Simulation summary

When a V_Al-Hf_Al pair in theta-Al2O3 (C2/m) (charge -1, spin 1/2, on the Al site with 4 O at a mean 1.77 Å and the Al site with 6 O at a mean 1.93 Å, about Cs symmetry, nucleus: O with 4 Al at 1.80 to 2.07 Å, 2.62 Å from the atom with the most spin, mean of 2 alike) is calculated with PBEsol on HSE06 geometries, the isotropic ¹⁷O hyperfine coupling a is -4.62 MHz, the axial ¹⁷O hyperfine coupling b (A∥ = a + 2b) is -7.41 MHz, the quadrupole coupling eQVzz/h of ¹⁷O is -0.88 MHz and the net spin on the atom (in its Voronoi cell) is 0.043 electrons.
We ran PBEsol on HSE06 geometries on Nb on Hf's site next to Sn on Hf's site in monoclinic HfO2 (P21/c) (charge 0, spin 1/2, about C1 symmetry, nucleus: O with 3 Hf at 2.14 to 2.25 Å and 1 Sn at 2.21 Å, 4.0 Å from the atom with the most spin) and found that its isotropic ¹⁷O hyperfine coupling a is -10.9 MHz, its axial ¹⁷O hyperfine coupling b (A∥ = a + 2b) is -1.22 MHz, its quadrupole coupling eQVzz/h of ¹⁷O is -1.96 MHz and its net spin on the atom (in its Voronoi cell) is 0.011 electrons.
We ran DD-PBE0 on HSE06 geometries on a Ti_Hf-La_Zr pair in ordered Hf0.5Zr0.5O2 (Pc) (polar orthorhombic phase, Hf and Zr in alternate (001) planes, charge 0, spin 1/2, about C1 symmetry, nucleus: O with 1 O at 2.13 Å, 1 Hf at 2.14 Å, 2 Zr at 2.17 to 2.22 Å and 1 Ti at 2.59 Å, with the most spin) (remark: a lower, rearranged state exists) and found that its isotropic ¹⁷O hyperfine coupling a is -62.7 MHz, its axial ¹⁷O hyperfine coupling b (A∥ = a + 2b) is -84.8 MHz, its quadrupole coupling eQVzz/h of ¹⁷O is -8.17 MHz and its net spin on the atom (in its Voronoi cell) is 0.521 electrons.
When a Ga_Zn-Ag_Zn pair in ZnO (charge +1, spin 1/2, about C1 symmetry, nucleus: O with 3 Zn at 1.94 to 1.99 Å and 1 Ag at 2.08 Å, 2.08 Å from the atom with the most spin) is calculated with r2SCAN on HSE06 geometries (remark: in a test radical the isotropic part was over 25% off the all-electron value), the isotropic ¹⁷O hyperfine coupling a is -23.8 MHz and the axial ¹⁷O hyperfine coupling b (A∥ = a + 2b) is -22.7 MHz.
When a H_i-Al_Mg pair in MgO (charge +1, spin 1/2, about Cs symmetry, nucleus: O with 1 Al at 1.89 Å, 1 H at 1.98 Å and 5 Mg at 2.07 to 2.43 Å, 1.98 Å from the atom with the most spin) is calculated with DFT-HSE06 (remark: this charge is never the stable one), the isotropic ¹⁷O hyperfine coupling a is -87.4 MHz, the axial ¹⁷O hyperfine coupling b (A∥ = a + 2b) is -16.8 MHz, the quadrupole coupling eQVzz/h of ¹⁷O is -1.48 MHz, the field-gradient asymmetry η is 0.13, the net spin on the atom (in its Voronoi cell) is 0.099 electrons and the net s spin on the atom (in its PAW sphere) is 0.010 electrons.
We ran r2SCAN on HSE06 geometries on Ag_Zr in monoclinic ZrO2 (P21/c) (charge 0, spin 1/2, about C1 symmetry, nucleus: O with 1 Ag at 1.98 Å and 2 Zr at 2.10 to 2.15 Å, 2.77 Å from the atom with the most spin) (remark: a lower, rearranged state exists; in a test radical the isotropic part was over 25% off the all-electron value) and found that its isotropic ¹⁷O hyperfine coupling a is -7.49 MHz and its axial ¹⁷O hyperfine coupling b (A∥ = a + 2b) is -4.40 MHz.
When a Si_Ge-Al_Ge pair in quartz-type GeO2 (charge +1, spin 1, about C1 symmetry, nucleus: O with 1 Si at 1.60 Å and 1 Ge at 1.76 Å, 4.94 Å from the atom with the most spin) is calculated with DD-PBE0 on HSE06 geometries, the isotropic ¹⁷O hyperfine coupling a is -4.34 MHz, the axial ¹⁷O hyperfine coupling b (A∥ = a + 2b) is -4.54 MHz, the quadrupole coupling eQVzz/h of ¹⁷O is -6.30 MHz and the net spin on the atom (in its Voronoi cell) is 0.047 electrons.
When Y on Ti's site next to interstitial H in anatase TiO2 (I41/amd) (charge +1, spin 1/2, about Cs symmetry, nucleus: O with 2 Ti at 2.13 Å and 1 Y at 2.34 Å, with the most spin) is calculated with r2SCAN on HSE06 geometries (remark: a lower, rearranged state exists; in a test radical the isotropic part was over 25% off the all-electron value), the isotropic ¹⁷O hyperfine coupling a is -98.3 MHz and the axial ¹⁷O hyperfine coupling b (A∥ = a + 2b) is -124 MHz.
When Cl_O in cubic Y2O3 (charge 0, spin 1/2, about C1 symmetry, nucleus: O with 4 Y at 2.21 to 2.28 Å, 4.18 Å from the atom with the most spin) is calculated with PBEsol on HSE06 geometries, the isotropic ¹⁷O hyperfine coupling a is -12.1 MHz, the axial ¹⁷O hyperfine coupling b (A∥ = a + 2b) is -3.21 MHz, the quadrupole coupling eQVzz/h of ¹⁷O is -0.91 MHz and the net spin on the atom (in its Voronoi cell) is 0.061 electrons.
When a S_O-Be_Ga pair in beta-Ga2O3 (C2/m) (charge 0, spin 1/2, on the Ga site with 4 O at a mean 1.84 Å and the O site with 3 Ga at a mean 1.91 Å, about Cs symmetry, nucleus: O with 4 Ga at 1.87 to 2.09 Å, 2.99 Å from the atom with the most spin, mean of 2 alike) is calculated with PBEsol on HSE06 geometries (remark: this charge is never the stable one), the isotropic ¹⁷O hyperfine coupling a is -2.35 MHz, the axial ¹⁷O hyperfine coupling b (A∥ = a + 2b) is -3.44 MHz, the quadrupole coupling eQVzz/h of ¹⁷O is -2.53 MHz and the net spin on the atom (in its Voronoi cell) is 0.021 electrons.
When La on Hf's site in HfSiO4 (I41/amd) (charge 0, spin 1/2, about C1 symmetry, nucleus: O with 1 Si at 1.66 Å and 2 Hf at 2.18 to 2.29 Å, 2.25 Å from the atom with the most spin) is calculated with r2SCAN on HSE06 geometries (remark: the defect's images may have set the spin's place; in a test radical the isotropic part was over 25% off the all-electron value), the isotropic ¹⁷O hyperfine coupling a is -63.3 MHz and the axial ¹⁷O hyperfine coupling b (A∥ = a + 2b) is -53.3 MHz.
When Co on La's site in hexagonal La2O3 (P-3m1) (charge +3, spin 5/2, about Cs symmetry, nucleus: O with 1 Co at 1.83 Å and 3 La at 2.40 to 2.44 Å, 1.83 Å from the atom with the most spin) is calculated with DD-PBE0 on HSE06 geometries (remark: a lower, rearranged state exists), the isotropic ¹⁷O hyperfine coupling a is -13.3 MHz, the axial ¹⁷O hyperfine coupling b (A∥ = a + 2b) is -4.92 MHz, the quadrupole coupling eQVzz/h of ¹⁷O is -3.50 MHz and the net spin on the atom (in its Voronoi cell) is 0.340 electrons.
When Hg_Sn in rutile SnO2 (charge +1, spin 1/2, about C2h symmetry, nucleus: O with 1 Hg at 2.04 Å and 2 Sn at 2.11 Å, 3.01 Å from the atom with the most spin, mean of 2 alike) is calculated with DFT-HSE06, the isotropic ¹⁷O hyperfine coupling a is -8.50 MHz, the axial ¹⁷O hyperfine coupling b (A∥ = a + 2b) is -5.95 MHz, the quadrupole coupling eQVzz/h of ¹⁷O is -11.3 MHz, the field-gradient asymmetry η is 0.85, the net spin on the atom (in its Voronoi cell) is 0.031 electrons and the net s spin on the atom (in its PAW sphere) is 0.001 electrons.
When a Mo_In-Al_In pair in bixbyite In2O3 (Ia-3) (charge +2, spin 1/2, on the In site with 6 O at a mean 2.18 Å and the In site with 6 O at a mean 2.19 Å, about C1 symmetry, nucleus: O with 1 Mo at 1.94 Å and 3 In at 2.28 to 2.38 Å, 1.94 Å from the atom with the most spin) is calculated with PBEsol on HSE06 geometries, the isotropic ¹⁷O hyperfine coupling a is -5.66 MHz, the axial ¹⁷O hyperfine coupling b (A∥ = a + 2b) is -6.27 MHz, the quadrupole coupling eQVzz/h of ¹⁷O is 1.90 MHz and the net spin on the atom (in its Voronoi cell) is 0.045 electrons.